First-principles data

- ScAl2N3 in I-4m2, -1% uniaxial strain along [001]: PBEsol on HSE06 bands with spin–orbit coupling spherically averaged electron mobility μ<sub>n</sub> (300 K) 483.1 cm²/(V s), μ<sub>e</sub> along the stress axis at 300 K 455.6 cm²/(V s), μ<sub>n</sub> (⊥ stress, avg., 300 K) 496.9 cm²/(V s), hole mobility at 300 K averaged over x, y and z 23.09 cm²/(V s), μ<sub>h</sub> along the stress axis at 300 K 31.47 cm²/(V s), average hole mobility perpendicular to the stress at 300 K 18.91 cm²/(V s)
- Rb<sub>4</sub>IBr<sub>3</sub>F<sub>4</sub> in Amm2, No. 38: DFT-r2SCAN formation energy from the elements -2.0 eV atom⁻¹
- BaMgAl in I4/mmm, No. 139, [110] axis strained uniaxially by -1%: DFT-r2SCAN volume per atom 32 Å3/atom
- Pb5SnS5Te in P3m1: DFT-PBEsol calculated E<sub>g</sub> 0.0 eV
- CuAg<sub>3</sub>Si<sub>2</sub>Se<sub>6</sub> in P1, No. 1, at 0.5 gigapascals: DFT-HSE06 calculated direct band gap 1.797 eV
- ordered Ga<sub>0.5</sub>Al<sub>0.5</sub>P in R-3m, No. 166, (0001) biaxial strain, ε = +3%: DFT-PBEsol volume per atom 22 Å3/atom
- zinc-blende mercury sulfide, (001) biaxial strain, ε = +2%: LDA+SOC E(ε) − E(0) 2.583 meV atom⁻¹, average of the two in-plane principal stresses (tension taken as positive) 0.863 GPa
- Zn3SSe2 in Cc: DFT-r2SCAN formation energy from the elements -0.9 eV atom⁻¹
- NaAg<sub>2</sub>InCl<sub>6</sub> in R3, No. 146: DFT-HSE06 calculated direct band gap 3.409 eV
- LuSc<sub>2</sub>S<sub>4</sub> in C2/m, No. 12: DFT-r2SCAN D<sub>calc</sub> 4.449 g/cc, mean NN distance 2.577 Å, unit-cell edge length a 12.50 Å, lattice parameter b 3.724 Å, lattice constant c 6.417 Å, lattice angle β of the conventional cell 100.7 °
- LaYRu<sub>2</sub>Co<sub>2</sub>B<sub>4</sub> in C222, No. 21: optPBE-vdW volume per atom 14 Å3/atom
- CoPtGe in F-43m, No. 216: PET-OMat-S (machine-learned potential) formation energy from the elements -0.2 eV atom⁻¹
- SnGe in C2/m, at 2 GPa: DFT-PBEsol (remark: without LO-TO splitting) top zone-centre optical mode 273 cm⁻¹
- CuGeBi in P3m1, No. 156: DFT-HSE06 volume per atom 22 Å3/atom
- VMnGa in I4mm, on the lattice of VMnAl: DFT-HSE06 N(E) within ~0.2 eV of E<sub>F</sub> 0.545 states/eV per atom, mean carrier speed at the Fermi energy 4.289 10⁵ m/s
- TiSi<sub>2</sub>C<sub>3</sub> in P3m1, No. 156: DFT-PBEsol (remark: doubtful) low-frequency dielectric constant 17